Calculated properties

Formula & Symmetry & Functional & Result \\
\hline
monoclinic AgAu$_{4}$Mg & C2/m & r2SCAN meta-GGA & elastic tensor component C$_{11}$ 174 GPa; elastic tensor component C$_{12}$ 112 GPa; elastic tensor component C$_{13}$ 93.3 GPa; elastic tensor component C$_{22}$ 168 GPa; elastic tensor component C$_{23}$ 103 GPa; elastic tensor component C$_{33}$ 171 GPa \\
monoclinic Br$_{4}$InRbZn & P2$_{1}$/m & r2SCAN+rVV10 & average Rb Bader charge 0.85 e; average Zn Bader charge 0.99 e; average In Bader charge 0.77 e; average Br Bader charge -0.65 e \\
tetragonal Ge$_{5}$SbTe$_{4}$ & I4/mmm & r2SCAN+rVV10 & avg. Bader vol. (Ge) 20.1 Å3; avg. Bader vol. (Sb) 28.8 Å3; avg. Bader vol. (Te) 31.5 Å3 \\
monoclinic F$_{8}$Mn$_{2}$Sn & C2/m & r2SCAN+U & Curie-Weiss temperature θ$_{CW}$ -20 K \\